[HSE06] monoclinic HfO2 (P21/c), Lu on Hf's site next to Nb on Hf's site, charge +1, spin 1/2, about C1 symmetry, nucleus: Hf with 7 O at 2.03 to 2.29 Å, 2.14 Å from the atom with the most spin (remark: the isotropic part lacks core polarization): ¹⁷⁷Hf HFC principal value A_ii (lowest in magnitude) = -16.8 MHz, hafnium-177 hyperfine interaction tensor eigenvalue with the middle absolute value = -17.8 MHz, largest-magnitude principal value of the ¹⁷⁷Hf hyperfine tensor = -19.8 MHz
[r²SCAN] Ga2O3 in the amorphous phase, Ga atom (bonded to 5 O; 3.41 Å from the defect) at an O vacancy (charge +2; the missing O was bonded to 3 Ga; nearest metals Ga at 1.6 Å, Ga at 2.1 Å, Ga at 2.2 Å, Ga at 3.1 Å and Ga at 3.3 Å) (remark: such values missed their lab check; a learned potential made the glass; includes a lasting rearrangement of the glass): nuclear quadrupole coupling constant C_Q of ⁷¹Ga = 23.5 MHz, η (EFG) = 0.27
[r²SCAN] non-crystalline In–Ga–Zn oxide with [In]:[Ga]:[Zn] = 1:2:1, Ga atom (bonded to 4 O; 3.78 Å from the defect) at an O vacancy (charge 0; the missing O was bonded to 2 In, 1 Ga and 1 Zn; nearest metals Zn at 1.7 Å, In at 2.1 Å, In at 2.1 Å, Ga at 2.5 Å and In at 3.3 Å) (remark: such values missed their lab check; a learned potential made the glass): nuclear quadrupole coupling constant C_Q of ⁷¹Ga = 13.4 MHz, η (EFG) = 0.61
[HSE06 ΔSCF on r²SCAN geometries] 4H-SiC, complex of gallium incorporated on the silicon sublattice and chlorine incorporated on the carbon sublattice (GaSi–ClC), 4H polytype, charge 0, on the Si site with 4 C at 1.89 to 1.90 Å and the C site with 4 Si at 1.88 to 1.90 Å, atom: Si with 3 C at 1.85 Å and 3 Si at 2.48 to 2.50 Å, 2.6 Å from the defect (remark: such values missed their lab check; the frozen core may make Si's shifts 10 to 20% too large): ΔE_B(Si 2p) relative to the same site in the perfect lattice = -1.22 eV, Si 2p core-level binding energy shift relative to the average over Si sites in the perfect crystal = -1.24 eV
[optB88-vdW//rev-vdW-DF2] dissociation of adsorbed CH2CHC into CHCHC* and H* on Al-terminated ZrAl3(110) (D0₂₃ structure) (remark: not checked against measurements): ΔE of reaction with adsorbates at infinite separation = 0.13 eV
[r²SCAN-D4//ωB97X-D3(BJ)] gas-phase conversion of GeCl3F to GeCl2F2 via protonolysis by HF with release of HCl (remark: the same calculation in ωB97M-V missed its lab check on activation energies): singlet TS enthalpy relative to isolated reactants (T = 298 K) = 77.8 kJ mol⁻¹
[PBEsol ΔSCF on r²SCAN+rVV10 geometries] β-Si3N4 (0001) surface without adsorbates, Si atom (in C8H19N2Si; bonded to H and 2 N, and to N of the surface) of reacted SiH2(NHtBu)2 (split into C8H19N2Si (on N and Si), H (on Si) and 2 × H (on N)), surface coverage 0.67 nm⁻² (remark: its lab check passed, but had no case like this; the surface is metastable, as it has a lower form; other products may be lower): binding energy E_b of the silicon 2p3/2 level with respect to the vacuum level of the surface without adsorbates (calibrated to one measured line) = 107.04 eV, ΔBE(Si 2p3/2) vs. the substrate peak = 0.31 eV
[r²SCAN] wurtzite GaN (#186), complex of a nitrogen vacancy and beryllium incorporated on the gallium sublattice (VN–BeGa), charge 0, atom: Ga with 3 N at 1.96 Å, 1.9 Å from the defect (remark: the vacancy's electrons may be shared out unevenly): QTAIM atomic charge of Ga in the ground state = 1.20 e, Δq_Bader(Ga) relative to the pristine bulk = -0.41 e